formula  space group  system  method  lattice parameter a [Å]  c-axis length [Å]  D_calc [g/cc]  mean NN distance [Å]  shortest center-to-vertex distance in the Cr coordination polyhedron [Å]  maximum first-shell Cr–neighbour separation r_max [Å]
Cr₅Te₈ (chromium telluride)  P-3m1  at 1 GPa  PBE  7.877  5.934  6.671  2.714  2.709  2.967